Q: What does HSE06 give for tetragonal CuRuAl$_{2}$ [P4/mmm] ((1+1) SL)?
A: The calculated band gap is 0.00 eV.

Q: What does r2SCAN give for tetragonal ZnGa$_{2}$Se$_{4}$ [P$\bar{4}$2m] (remark: doubtful)?
A: The hole effective mass m$_{h}$* harmonically averaged over directions is 0.392 mₑ.

Task: estimate the HSE06 result for rhombohedral ordered Na$_{0.5}$Li$_{0.5}$TaO$_{3}$ [R3] ((2+2) SL).
Answer: average volume per atom 11.3 Å3/atom

Task: estimate the rev-vdW-DF2 result for trigonal ordered Hf$_{0.5}$Ti$_{0.5}$Br$_{3}$ [P$\bar{3}$1m].
Answer: DOS within ~0.4 eV of E$_{F}$ 0.513 states/eV per atom

Q: What does r2SCAN give for tetragonal HfCoPdIn [P4/nmm]?
A: The net magnetic moment μ is 0.34 μB per atom.

Q: What does PET-OMat-S (machine-learned potential) give for trigonal Nb$_{2}$C [P$\bar{3}$m1]?
A: The formation enthalpy is -0.50 eV per atom.
Experiment gives Nb2C (β, hexagonal) a formation enthalpy of -195.1 kJ/mol, or -0.674 eV/atom (298 K).

Q: What does LDA (VWN) give for orthorhombic ordered Cd$_{0.5}$Hg$_{0.5}$SnSe [Pccm] ((1+1) SL)?
A: The calculated band gap is 0.00 eV.

Q: What does PBEsol give for orthorhombic ordered Pd$_{2}$AgZn$_{0.5}$Hg$_{0.5}$ [Pmma] ((2+2) SL)?
A: The average volume per atom is 15.5 Å3/atom.

Task: estimate the MACE-MPA-0 (machine-learned potential) result for CrRu2ZnGa [P4/mmm] (1 + 1 superlattice).
Answer: G$_{VRH}$ 74.62 GPa, VRH-averaged elastic modulus E 197.1 GPa, isotropic Poisson ratio (VRH) 0.321, longitudinal sound velocity v$_{l}$ (polycrystalline) 5.472 km/s, transverse wave speed c$_{T}$ in a polycrystalline solid 2.812 km/s and Debye temperature from elastic constants 391.9 K

Q: What does LDA give for AgAlGaS3Br [Pm] (2 + 2 superlattice) (remark: doubtful: it includes the strain energy of another functional's geometry)?
A: The formation enthalpy is -0.84 eV per atom.

Q: What does HSE06 give for tetragonal LaPt$_{4}$ [I4/mmm]?
A: The formation enthalpy is -0.59 eV per atom.

Task: estimate the MS-B86bl result for rhombohedral Hg$_{4}$SrBiAs [R$\bar{3}$m] ((2+2) SL).
Answer: DOS within ~0.4 eV of E$_{F}$ 0.329 states/eV per atom

Q: What does HSE06 give for orthorhombic Hf$_{2}$ZrTaW$_{4}$Si$_{4}$ [Aem2] ((2+2) SL)?
A: The average volume per atom is 15.9 Å3/atom.

Q: What does HSE06 give for tetragonal Ta$_{3}$Au [P4/mmm]?
A: The DOS within ~0.4 eV of E$_{F}$ is 0.698 states/eV per atom.

Task: estimate the WC result for Ta2WAl [P4/mmm].
Answer: DOS within ~0.4 eV of E$_{F}$ 0.591 states/eV per atom

Task: estimate the PBEsol result for tetragonal Rb$_{2}$CuAuC$_{4}$ [P4/mmm] ((1+1) SL).
Answer: bulk modulus 35 GPa